Computed values

Formula; Theory; Remark; Result
cubic YMg(110)/orthorhombic BaPdS2(110) interface; r²SCAN+rVV10 with HSE06 band edges; this method failed a lab check: a barrier's change between two metals on one substrate; "electron barrier -0.13 eV; hole barrier 1.33 eV"
perovskite KMgH3(110) covered by cubic PbTe(110); r²SCAN+rVV10; -; "work of separation 0.56 J/m²; shortest distance across 2.24 Å; interface dipole 0.69 eV"
cubic CdS(110) covered by tetragonal VNi3(001); r²SCAN+rVV10; this method failed a lab check: work of separation; work of separation 2.34 J/m²
crystalline HfTiN2/a-Al2O3 gate stack, with 7 O/nm² at the interface; r²SCAN with HSE06 band edges; "a learned potential made the glass; doubtful"; hole barrier 3.136 eV